{"formula": "Cr3SiTe3", "sg": "R-3m", "xc": "DFT-r2SCAN", "heat of formation [eV/atom]": 0.13}
{"formula": "PtIn2Te5", "sg": "No. 166", "xc": "r2SCAN+rVV10", "heat of formation [eV/atom]": -0.39}
{"formula": "Pb2InGaTe5", "sg": "No. 139", "xc": "r2SCAN+rVV10", "heat of formation [eV/atom]": -0.28}
{"formula": "Sr5P2O2", "sg": "No. 123", "xc": "DFT-r2SCAN", "heat of formation [eV/atom]": -1.91}